{"formula": "nickel scandium protactinium sulfide (NiScPa2S5)", "sg": "Cmc21", "xc": "r2SCAN", "average QTAIM charge of Ni [e]": 0.22, "average QTAIM charge of Sc [e]": 1.75, "average QTAIM charge of Pa [e]": 2.02, "average QTAIM charge of S [e]": -1.20}
{"formula": "calcium lanthanum phosphide (CaLa2P2)", "sg": "P4/mbm", "xc": "r2SCAN+rVV10", "average QTAIM charge of La [e]": 1.38, "average QTAIM charge of P [e]": -1.81}
{"formula": "magnesium tungsten oxide (MgW4O12)", "sg": "P-42m", "xc": "r2SCAN+U", "average QTAIM charge of Mg [e]": 1.80, "average QTAIM charge of W [e]": 3.11, "average QTAIM charge of O [e]": -1.19}
{"formula": "rubidium chromium fluoride (RbCrF6)", "sg": "R-3", "xc": "r2SCAN+U", "average QTAIM charge of Rb [e]": 0.95, "average QTAIM charge of Cr [e]": 2.49, "average QTAIM charge of F [e]": -0.57}
{"formula": "lithium niobium oxide (LiNb4O6)", "sg": "Pmmm", "xc": "r2SCAN", "average QTAIM charge of Li [e]": 0.91, "average QTAIM charge of Nb [e]": 1.70, "average QTAIM charge of O [e]": -1.29}
{"formula": "lithium calcium bismuth hydride (LiCa3Bi2H)", "sg": "Pnma", "xc": "r2SCAN+rVV10", "average QTAIM charge of Li [e]": 0.84, "average QTAIM charge of Ca [e]": 1.40, "average QTAIM charge of Bi [e]": -2.11, "average QTAIM charge of H [e]": -0.83}
{"formula": "europium oxyiodide (EuOI)", "sg": "P4/nmm", "xc": "r2SCAN+rVV10", "average QTAIM charge of Eu [e]": 1.95, "average QTAIM charge of O [e]": -1.30, "average QTAIM charge of I [e]": -0.65}
{"formula": "potassium cobalt formate (KCo(HCO2)3)", "sg": "C2/c", "xc": "r2SCAN+U", "average QTAIM charge of K [e]": 0.89, "average QTAIM charge of Co [e]": 1.49, "average QTAIM charge of H [e]": 0.04, "average QTAIM charge of C [e]": 1.73, "average QTAIM charge of O [e]": -1.28}
{"formula": "Hf2FePd9 intermetallic", "sg": "P4/mmm", "xc": "r2SCAN", "average QTAIM charge of Hf [e]": 1.85, "average QTAIM charge of Fe [e]": 0.83, "average QTAIM charge of Pd [e]": -0.50}
{"formula": "Fe2CoSi", "sg": "Immm", "xc": "r2SCAN", "average QTAIM charge of Fe [e]": 0.16, "average QTAIM charge of Co [e]": -0.31, "average QTAIM charge of Si [e]": -0.01}
{"formula": "C6H15NO2", "sg": "P-1", "xc": "r2SCAN+rVV10", "average QTAIM charge of C [e]": 0.31, "average QTAIM charge of H [e]": 0.13, "average QTAIM charge of O [e]": -1.29, "average QTAIM charge of N [e]": -1.19}
{"formula": "C10H18BF3NO3PS", "sg": "P-1", "xc": "r2SCAN+rVV10", "average QTAIM charge of S [e]": 3.52, "average QTAIM charge of F [e]": -0.68}
{"formula": "Sc4MnGa3 intermetallic", "sg": "R-3m", "xc": "r2SCAN", "average QTAIM charge of Sc [e]": 1.37, "average QTAIM charge of Mn [e]": -0.77, "average QTAIM charge of Ga [e]": -1.57}
{"formula": "sodium calcium gallium antimonide (Na3Ca3GaSb4)", "sg": "P63mc", "xc": "r2SCAN+rVV10", "average QTAIM charge of Na [e]": 0.80, "average QTAIM charge of Ca [e]": 1.41, "average QTAIM charge of Ga [e]": 0.20, "average QTAIM charge of Sb [e]": -1.71}
{"formula": "Sc2ReSi2", "sg": "P4/mbm", "xc": "r2SCAN", "average QTAIM charge of Sc [e]": 1.54, "average QTAIM charge of Re [e]": -0.99, "average QTAIM charge of Si [e]": -1.05}
{"formula": "TcOCl2", "sg": "Immm", "xc": "r2SCAN+rVV10", "average QTAIM charge of Tc [e]": 1.83, "average QTAIM charge of O [e]": -0.91, "average QTAIM charge of Cl [e]": -0.46}
{"formula": "Ba2Zn3Al4Sn", "sg": "P-4m2", "xc": "r2SCAN", "average QTAIM charge of Ba [e]": 1.16, "average QTAIM charge of Zn [e]": -0.90, "average QTAIM charge of Al [e]": 0.41, "average QTAIM charge of Sn [e]": -1.27}
{"formula": "BiSb3O9", "sg": "P21/m", "xc": "r2SCAN", "average QTAIM charge of Bi [e]": 2.08, "average QTAIM charge of Sb [e]": 3.12, "average QTAIM charge of O [e]": -1.27}
{"formula": "Ti4AsN3", "sg": "P63/mmc", "xc": "r2SCAN", "average QTAIM charge of Ti [e]": 1.69, "average QTAIM charge of As [e]": -1.21, "average QTAIM charge of N [e]": -1.85}
{"formula": "La3Pd3Bi4 intermetallic", "sg": "I-43d", "xc": "r2SCAN+rVV10", "average QTAIM charge of La [e]": 1.52, "average QTAIM charge of Pd [e]": -0.86, "average QTAIM charge of Bi [e]": -0.50}
{"formula": "K3Eu(PO4)2", "sg": "P21/m", "xc": "r2SCAN", "average QTAIM charge of K [e]": 0.87, "average QTAIM charge of Eu [e]": 2.20, "average QTAIM charge of P [e]": 3.85, "average QTAIM charge of O [e]": -1.56}
{"formula": "YCu2In", "sg": "P63/mmc", "xc": "r2SCAN", "average QTAIM charge of Y [e]": 1.65, "average QTAIM charge of Cu [e]": -0.71, "average QTAIM charge of In [e]": -0.22}
{"formula": "Ti3TaAl2C2", "sg": "P3m1", "xc": "r2SCAN", "average QTAIM charge of Ti [e]": 1.44, "average QTAIM charge of Ta [e]": 1.02, "average QTAIM charge of Al [e]": -0.64, "average QTAIM charge of C [e]": -2.03}
{"formula": "lanthanum tin germanide (La5Sn2Ge2)", "sg": "Cmce", "xc": "r2SCAN", "average QTAIM charge of La [e]": 1.35, "average QTAIM charge of Sn [e]": -1.75, "average QTAIM charge of Ge [e]": -1.64}